At the PET-OMAD-S (machine-learned potential) level, Pd4Ag3AuZn2 (space group Amm2, No. 38) shows a Voigt–Reuss–Hill shear modulus of 49.00 GPa, a Hill Young's modulus EH of 132.3 GPa, a highest Gamma-point phonon wavenumber of the calculated cell of 225.0 cm⁻¹, a Pd2Au2Zn–Pd2Ag2Zn mixing energy (I4/mmm endmembers as reference) of -7.865 meV atom⁻¹, a Poisson's ratio νH in the Hill approximation of 0.350 and a longitudinal acoustic velocity (polycrystalline average) of 4.222 km/s. At the HSE06 level, a slab model of the (0001) surface of MoPt3Pd3 (film thickness ~9 Å, plane indexed on the ordered lattice, Cu replacing the outermost Pd atoms) shows a calculated bandgap of 0.00 eV. At the OFR2 level, Al6Sb5As (space group P-62m, No. 189) shows a V/N of 22.2 Å³ per atom. According to HSE06, AgAu3Sn (space group C2/c, No. 15) has a calculated bandgap of 0.00 eV.